compound, symmetry, functional, atomic volume [Å^3/atom]
SrCaAuAsO6, Cm, DFT (PBEsol), 13